interstitial H in amorphous InGaZnO4 (cooled at 270 K/ps), 168-atom sample no. 3
functional: r²SCAN + transition-state theory
remark: a learned potential made the glass; the activation energy is too high, to judge by measurements
base-10 logarithm of the defect diffusivity in cm²/s at 100 °C in the +1 charge state: -22.0
base-10 logarithm of the defect diffusivity in cm²/s at 200 °C in the +1 charge state: -17.7
base-10 logarithm of the defect diffusivity in cm²/s at 300 °C in the +1 charge state: -14.8
base-10 logarithm of the defect diffusivity in cm²/s at 400 °C in the +1 charge state: -12.8